DFT results

| crystal | case | method | remark | reaction energy to the adsorbed products [eV] | reaction energy ΔE, products fully separated [eV] | desorption energy of the gaseous by-product [eV] |
|---|---|---|---|---|---|---|
| amorphous HfO2 with 6.7 OH/nm² | reaction C3H3N2* + H* → imidazole at a full inhibitor layer of imidazole (bound by imidazole + OH* → C3H3N2* + H2O; 3.3 per nm²), slab cell with a surface area of 1.19 nm² | r²SCAN+rVV10 | this method missed its lab check on layers' densities and losses; one patch of a glass that a learned potential made; other bonds change too | -0.19 | 1.85 | 2.04 |